{"compound": "GeAs2Te4", "space_group": "R-3m, no. 166", "system": "Sc substituting for Te (Sc_Te) (3-fold site), site fraction 1/16", "method": "TPSS", "remark": "doubtful: it includes the strain energy of another functional's geometry", "substitution energy [eV]": -1.51}
{"compound": "Cu2MnRb2Te4(110)", "space_group": "C2/m, no. 12", "system": "film thickness 7.6 Å", "method": "PBEsol+DMFT", "maximum long-time d-shell magnetic moment in the paramagnetic phase [μB]": 3.641, "largest instantaneous d-electron local moment [μB]": 3.786}
{"compound": "Al2SrAs2", "space_group": "P63/mmc, no. 194", "method": "vdW-DF2", "hole effective mass (harmonic mean over directions) [m0]": 0.144}
{"compound": "Ti5Sc3N8", "space_group": "R-3m, no. 166", "method": "HSE06", "C33 [GPa]": 547.5, "C44 [GPa]": 202.6, "Voigt-Reuss-Hill Poisson ratio ν_VRH": 0.204}